Task: estimate the optPBE-vdW result for Ca₄In₃ [R3̄].
Answer: computed band gap 0.00 eV

Q: What does LDA give for Se_{S}⁰ in ordered Cs₂S₀.₅Se₀.₅ [R3̄m] (periodic cell with 24 atoms)?
A: The computed widest gap near the Fermi level is 1.604 eV and the computed gap between filled and empty levels is 1.604 eV.

Q: What does TASK give for a slab model of the (010) surface of Cd₂HgTe₃ (thickness ≈ 14 Å, indexed as {110} in the underlying cubic cell, Se substituted for the outermost Te)?
A: The computed band gap is 1.52 eV.

Q: What does HSE give for InBi [P6̄m2]?
A: The density of states within about 0.2 eV of the Fermi level is 0.447 states/eV per atom and the mean Fermi velocity is 12.00 10⁵ m/s.

Q: What does r²SCAN+SOC give for the (100) surface of YAu [Cmcm] (11.1 Å thick)?
A: The density of states within about 0.2 eV of the Fermi level is 0.724 states/eV per atom.

Q: What does r²SCAN+rVV10 give for P_{S} (site 1 of 3) in WMo₃S₃Te₅ [Pm] (8.33% P doping)?
A: The lattice constant a is 5.856 Å, the lattice constant b is 3.407 Å, the lattice constant c is 13.93 Å, the mean distance from the doped site to its 3 nearest neighbours is 2.422 Å and the change in volume per atom is -0.451 %.

Task: estimate the r²SCAN result for Rb₂NaScBr₆ [I4/m].
Answer: lattice constant a 7.652 Å and lattice constant c 11.23 Å

Q: What does GGA-PBEsol give for the (010) surface of ordered Ga₂Se₁.₅Te₁.₅ [Cm] (4.0 Å thick)?
A: The ionization energy is 5.44 eV.

Task: estimate the r²SCAN+SOC result for the (110) surface of LaHfRh₂ [P4/mmm] (9.2 Å thick).
Answer: surface energy 1.13 J/m²

Q: What does GGA-PBEsol give for a neutral Al-on-In antisite (site 2 of 4) in In2Al2N3As [Pm] (32-atom cell)?
A: The density of states within about 0.4 eV of the Fermi level is 0.153 states/eV per atom.

Q: What does GGA-PBEsol give for Zn_{Al} in LaAg₃Al₂ [P6/mmm] (1 out of 12)?
A: The density of states within about 0.4 eV of the Fermi level is 0.573 states/eV per atom.

Task: estimate the HSE result for Mo substituting for V (next to 1 Rh and 13 V) in V7Rh [I4/mmm] (1 in 28).
Answer: density of states within about 0.4 eV of the Fermi level 0.686 states/eV per atom